{"formula": "AlN", "case": "Si–Ti defect pair (SiAl–TiAl), charge +1, spin 1/2, about C1 symmetry, nucleus: Al with 4 N at 1.87 to 1.95 Å, 3.17 Å from the atom with the most spin", "xc": "r²SCAN on HSE06 geometries", "remark": "the isotropic part lacks core polarization", "isotropic ²⁷Al hyperfine coupling a [MHz]": 14.0, "axial ²⁷Al hyperfine coupling b (A∥ = a + 2b) [MHz]": 1.25}
{"formula": "Os", "sg": "P63/mmc", "case": "Ta on Os's site", "xc": "RPBE on r²SCAN geometries", "remark": "not checked against measurements", "solution energy (against bulk Ta) [eV]": -0.69}
{"formula": "Ge atom occupying an Ti site in amorphous TiSi", "case": "mean over sites", "xc": "DFT-r2SCAN", "remark": "not checked against measurements; a learned potential made the glass", "substitution energy (against bulk Ge and bulk Ti) [eV]": 1.67}
{"formula": "bilayer of GaSe-type Ga2SeTe (Te-Ga-Ga-Se from the bottom) on ZrSe2 in AbC BaaB stacking", "case": "sites lettered from the bottom, anions in capitals, strained to a common lattice", "xc": "DFT (LDA)", "remark": "not checked against measurements; rough, as the gap is nearly or fully closed", "energy relative to AbC AccA stacking [meV per unit cell]": 33.62, "interlayer spacing between the facing atomic planes [Å]": 3.183, "electrostatic potential step (vacuum above minus below) [mV]": 44.8, "interlayer shear mode of rigid layers [cm-1]": 10.2, "interlayer breathing mode of rigid layers [cm-1]": 28.2}
{"formula": "θ-Al2O3", "sg": "C2/m, no. 12", "case": "F–H defect pair (F_O–H_i), charge -1, spin 1/2, on the O site with 3 Al at a mean 1.83 Å, about C1 symmetry, nucleus: Al with 3 O at 1.76 to 1.80 Å and 1 F at 1.93 Å, with the most spin", "xc": "r²SCAN on HSE06 geometries", "remark": "this charge is never the stable one", "quadrupole coupling eQVzz/h of ²⁷Al [MHz]": 11.6, "net spin on the atom (in its Voronoi cell) [electrons]": 0.327}
{"formula": "(CH3)2NNH2 adsorbed on Mo(110) with an I precoverage of 5.3 nm⁻²", "case": "1.12 nm² cell", "xc": "rev-vdW-DF2", "net Bader charge on the adsorbate [e]": 0.00, "work function change on adsorption [eV]": -0.52, "highest harmonic wavenumber of the adsorbate [cm-1]": 3271}
{"formula": "bare rutile-phase TiO2(110) slab", "case": "reaction Ti* + iPrOH(g) → Ti(OiPr)* + H* (on O) at a top Ti atom (originally bonded to 5 O), 1.15 nm² cell", "xc": "rev-vdW-DF2//r²SCAN+rVV10", "remark": "not checked against measurements; sensitive to the slab's thickness", "reaction energy of the ligand's uptake [eV]": -1.47}
{"formula": "α-cristobalite SiO2(101) with 4.9 Q³ silanols/nm²", "case": "C atom (in C6H13O3V; bonded to O and 2 C) of the adsorbed product of the step O-VO(OiPr)2* + H → O-VO(OiPr)(OCMe2)* + H2 (earlier: VO(OiPr)3 binds at O-H and loses OiPr as iPrOH), coverage 0.61 per nm²", "xc": "r²SCAN ΔSCF on r²SCAN+rVV10 geometries", "remark": "not checked against measurements; the product may have lower forms", "initial-state part of the C 1s shift (relative to C bonded to H, O and 2 C in gaseous VO(OiPr)3) [eV]": 2.44}
{"formula": "Ca-Sn co-doped wurtzite GaN with 4.17% Ca and 4.17% Sn on the cation sites", "case": "stress-free, one quasi-random Ga44Ca2Sn2N48 cell, single domain", "xc": "r²SCAN+rVV10", "remark": "this method missed its lab check", "piezoelectric constant d33 [pm/V]": 3.4, "piezoelectric constant d31 [pm/V]": -1.7, "piezoelectric constant d15 [pm/V]": -3.8, "piezoelectric constant d33,f of a clamped film (along c) [pm/V]": 2.45}
{"formula": "amorphous In-Ga-Zn oxide (In:Ga:Zn = 2:1:1)", "case": "O atom (bonded to 3 In at 2.08 to 2.16 Å), defect-free, quenched sample 8", "xc": "r²SCAN with semicore states", "remark": "such values missed their lab check; a learned potential made the glass", "quadrupole coupling C_Q of ¹⁷O [MHz]": -2.99}
{"formula": "HfO2/SiO2 on Si(110)", "case": "O vacancy (charge 0; 4.8 Å into the amorphous HfO2 from the SiO2/HfO2 interface nearest the channel's upper face; nearest its centre are Hf at 1.9 Å, Hf at 2.1 Å and O at 2.5 Å) in a stack", "xc": "PBEsol on HSE06 geometries", "remark": "atoms' shifts narrowly missed their lab check; one small model of the interface", "initial-state O 1s binding-energy shift caused by the defect (one atom 3.5 Å from the defect's centre) [eV]": -0.26, "initial-state O 1s binding-energy shift caused by the defect (one atom 3.7 Å from the defect's centre) [eV]": -0.09}
{"formula": "GaAs", "case": "N at an interstitial site (N_i), in its lowest form at each charge", "xc": "DFT-HSE06", "remark": "the spin is unsure; a charge isn't stable at this strain", "transition level above the valence band top at +2% biaxial strain in the (001) plane in the most favourable orientation (+1/0) [eV]": -0.036}
{"formula": "V_O near the a-La2O3/a-SiO2 interface", "case": "2.2 Å into the amorphous La2O3 from interface 2, at a site bonded to 4 La, Fermi level at the VBM of amorphous La2O3, against O2 molecules", "xc": "HISS", "remark": "one site in one model; a nearby site is lower; a lower state of another sort isn't counted; not checked against measurements", "formation energy (charge +1) [eV]": 2.15}
{"formula": "reactant complex of the gas-phase protolysis Ir(acac)(cod) + H2O2 → Ir(OOH)(cod) + Hacac", "case": "singlet; Hacac: acetylacetone (enol), acac: acetylacetonate, cod: 1,5-cyclooctadiene", "xc": "ωB97X-D3(BJ)", "entropy at 298 K and 1 bar relative to the separated reactants [J/(mol K)]": -148.8, "total Hirshfeld charge on the first reactant's atoms [e]": 0.10}
{"formula": "polar orthorhombic (Pca21) Hf0.5Zr0.5O2 with La on 3.12% of the cation sites and P on 3.12% of the cation sites", "case": "stress-free, one quasi-random Hf15Zr15LaPO64 cell, single domain, axis 1 the long one and 3 along the polarization as counted from fluorite", "xc": "DFT-PBEsol", "remark": "not checked against measurements", "elastic constant C11 [GPa]": 326, "elastic constant C22 [GPa]": 345, "elastic constant C33 [GPa]": 344, "elastic constant C23 [GPa]": 131, "elastic constant C13 [GPa]": 113, "elastic constant C12 [GPa]": 131}
{"formula": "Co(CO)3(NO)* on Al/Co-terminated CoAl(110) precovered with 2.2 CH3CH(CH2)CH3/nm²", "case": "0.91 nm² cell", "xc": "rev-vdW-DF2", "remark": "an adsorbed state may be short-lived; it may split as it lands", "shortest bond from adsorbate N to surface Al [Å]": 2.40, "longest Co-C bond length within the adsorbate [Å]": 1.90, "longest C-O bond length within the adsorbate [Å]": 1.25, "Co-N bond length within the adsorbate [Å]": 1.86, "N-O bond length within the adsorbate [Å]": 1.29}
{"formula": "low-density non-crystalline InGaZnO4 (mass density 5.24 g/cm³)", "case": "In atom (bonded to 4 O and 1 H; to 5 O without the defect; 2.09 Å from the defect) at an O vacancy with one H 3.7 Å away (charge -1; as H on metal; the missing O was bonded to 1 In and 2 Zn; the metals nearest to the vacant site are In at 1.7 Å, Zn at 1.8 Å, Zn at 1.9 Å, Zn at 2.5 Å and Zn at 3.2 Å)", "xc": "HSE06 on r²SCAN geometries", "remark": "such values missed their lab check, which had only other elements; a learned potential made the glass; metals trap two of the electrons, and in HSE06 such forms are almost never as stable as charge +1", "quadrupole coupling C_Q of ¹¹⁵In [MHz]": -242}
{"formula": "a-GaZnO (Ga:Zn = 1:2)", "case": "Zn atom (bonded to 5 O; 3.20 Å from the defect) at interstitial H (charge -1; as a hydroxyl; nearest metals Zn at 2.4 Å, Zn at 2.5 Å, Ga at 2.6 Å, Zn at 2.7 Å and Ga at 3.2 Å)", "xc": "DFT-r2SCAN", "remark": "not checked against measurements; a learned potential made the glass; the structure isn't a minimum in HSE06; metals trap two of the electrons, and in HSE06 such forms are almost never as stable as charge +1; includes a lasting rearrangement of the glass; without the cell's charged background, about 0.2 eV higher per unit of positive charge; with the core hole its sign may differ", "initial-state Zn 1s binding-energy shift (relative to its element's mean in the defect-free film) [eV]": 0.11, "initial-state Zn 1s binding-energy shift (relative to the same atom without the defect) [eV]": -0.08}
{"formula": "decomposition of surface-bound SiHOC(CH3)(CHC(CH3)(O)) to adsorbed acetylacetonate and adsorbed SiH on rhodium (100)", "case": "acac: acetylacetonate", "xc": "harmonic transition-state theory on RPBE//rev-vdW-DF2", "remark": "the barrier may be too low, as DFT didn't follow the whole path", "log10 of the forward rate constant in s⁻¹ (200 °C)": 10.4, "log10 of the forward rate constant in s⁻¹ (300 °C)": 10.8, "log10 of the forward rate constant in s⁻¹ (400 °C)": 11.1, "log10 of the backward rate constant in s⁻¹ (300 °C, per site at unit coverages)": 6.3}
{"formula": "a-InGaO (In:Ga = 3:1)", "case": "O atom (neighbours Ga at 1.90 Å (which has 6 O), In at 2.11 Å (5 O), In at 2.18 Å (6 O)), defect-free, quenched sample 7, 1 eV broadening, energy scale calibrated to ZnO's measured peak", "xc": "LAK with a full core hole on r²SCAN geometries", "remark": "such values missed their lab check; a learned potential made the glass", "onset of the O K-edge absorption (where the cross-section reaches 0.25 Mb) [eV]": 531.54, "centroid of the O K-edge absorption (over 528 to 548 eV) [eV]": 538.33, "peak energy of the O K-edge absorption (1st of 3 peaks) [eV]": 533.7, "peak energy of the O K-edge absorption (2nd of 3 peaks) [eV]": 538.0, "peak energy of the O K-edge absorption (3rd of 3 peaks) [eV]": 540.7}
{"formula": "CoSi", "sg": "P213, no. 198", "case": "I diffusing interstitially, at rest I takes a site of Si and pushes that atom out, under 1 bar of I2, as if the solution stayed dilute and no compound formed", "xc": "r²SCAN + harmonic transition-state theory", "remark": "not checked against measurements; the small cell strains the interstitial, raising its energy; the small cell strains the saddle, raising its energy; one saddle of the network is mostly a move of host atoms, with an assumed prefactor", "log10 of the permeability in atoms/(m s) (100 °C)": -186.6, "log10 of the permeability in atoms/(m s) (400 °C)": -96.3, "log10 of the permeability in atoms/(m s) (800 °C)": -54.3}
{"formula": "hydrolysis of the Si-Si bond in Si(SiH3)F2-SiH3 (a cluster model of silicon) in aqueous solution", "case": "4 further explicit waters, in pure water, associative path", "xc": "DLPNO-CCSD(T)/CBS//B3LYP-D4 plus ωB97M-V/SMD solvation", "remark": "this method missed its lab check; the change with temperature is unreliable", "log10 of the Eyring rate per bond in s⁻¹ (80 °C, in pure water)": -1.9, "log10 of the Eyring rate per bond in s⁻¹ (160 °C, in pure water)": -0.9}
{"formula": "O-covered Au(111) at a coverage of 20.6 O atoms/nm², starting from the clean surface", "case": "0.87 nm² cell", "xc": "r²SCAN+rVV10", "remark": "a rebuilt layer, which a real surface needn't reach; from a provisional projection", "mean ICOHP of the intact back bonds to Au before the modification (surface Au bonded to 1 O of the added atoms) [eV]": -0.67, "mean ICOHP of the intact back bonds to Au after the modification (surface Au bonded to 1 O of the added atoms) [eV]": -0.68}
{"formula": "a 4-atom Ni cluster on bare RuO2(110)", "case": "lowest form found, unreacted with the surface", "xc": "r²SCAN+rVV10", "remark": "this method missed its lab check; the slab's magnetism may be an artefact", "binding energy per atom against isolated adatoms (positive if bound) [eV]": 0.59, "energy per atom relative to the bulk metal [eV]": 0.89, "binding energy per atom against free atoms (positive if bound) [eV]": 3.96}